When MgZnSSe (Pmm2) (+1% biaxial strain in the (001) plane) is calculated with LAK, the energy relative to the unstrained cell is 1.000 meV/atom and the mean in-plane stress, positive in tension is 0.780 GPa.

When cubic HgTe (F-43m) (uniaxial [111] strain of +3%) is calculated with DFT-PBEsol, the energy relative to the unstrained cell is 5.107 meV/atom and the uniaxial stress, positive in tension is 1.637 GPa.

We ran DFT-PBEsol on Pb2SnS2Te (P-3m1) (+1.2% uniaxial strain along [0001]) and found that its energy relative to the unstrained cell is 0.541 meV/atom and its uniaxial stress, positive in tension is 0.569 GPa.

When InN (F-43m) (-1.2% uniaxial strain along [111]) is calculated with r2SCAN+D4, the energy relative to the unstrained cell is 1.506 meV/atom and the uniaxial stress, positive in tension is -2.500 GPa.

We ran DFT-PBEsol on CN (Pnnm) (biaxially strained by +2.4% in the (010) plane) and found that its energy relative to the unstrained cell is 21.05 meV/atom and its mean in-plane stress, positive in tension is 22.22 GPa.

We ran DFT-r2SCAN on Fr₂AgGaF₆ (Fm-3m) (biaxially strained by -1.5% in the (111) plane) and found that its energy relative to the unstrained cell is 1.917 meV/atom and its mean in-plane stress, positive in tension is -1.175 GPa.

When D03 Cu₃Al (uniaxial [111] strain of +0.75%) is calculated with PET-OMat-S (machine-learned potential), the energy relative to the unstrained cell is 0.507 meV/atom and the uniaxial stress, positive in tension is 1.755 GPa.

We ran DFT-r2SCAN on Sr₃Al₂As₃P (C2) (uniaxial [100] strain of +1.2%) and found that its energy relative to the unstrained cell is 0.947 meV/atom and its uniaxial stress, positive in tension is 0.949 GPa.

When YScAlN3 (P3m1) (+0.8% uniaxial strain along [1-100]) is calculated with N12, the energy relative to the unstrained cell is 0.539 meV/atom and the uniaxial stress, positive in tension is 2.161 GPa.

When InGaAl₄N₃P₃ (Cm) (uniaxial [100] strain of -3%) is calculated with r2SCAN+D4, the energy relative to the unstrained cell is 7.665 meV/atom and the uniaxial stress, positive in tension is -5.153 GPa.

When Ti₃C₂N (P-3m1) (uniaxial [1-100] strain of +0.8%) is calculated with SevenNet-l3i5 (machine-learned potential), the energy relative to the unstrained cell is 0.794 meV/atom and the uniaxial stress, positive in tension is 3.165 GPa.

When BaAl₂SiSe₆ (P1) (biaxially strained by +1.2% in the (010) plane) is calculated with DFT-r2SCAN, the energy relative to the unstrained cell is 1.347 meV/atom and the mean in-plane stress, positive in tension is 0.659 GPa.

We ran Stillinger-Weber (force field) on ZnS (P63mc) (-0.5% uniaxial strain along [1-100]) and found that its energy relative to the unstrained cell is 0.100 meV/atom and its uniaxial stress, positive in tension is -0.304 GPa.

When β-Ge₃N₄ (P6₃/m) (under +1.2% shear between [1-100] and [11-20]) is calculated with DFT-r2SCAN, the energy relative to the unstrained cell is 0.431 meV/atom and the shear stress is 0.935 GPa.

We ran r2SCAN-L on Cd₃HgSb₄As₄ (R3m) (biaxially strained by +1.5% in the (0001) plane) (remark: doubtful) and found that its energy relative to the unstrained cell is 2.261 meV/atom.

When zinc-blende SiGe (F-43m) (uniaxial [001] strain of +2.4%) is calculated with DFT-r2SCAN, the energy relative to the unstrained cell is 4.707 meV/atom and the uniaxial stress, positive in tension is 2.990 GPa.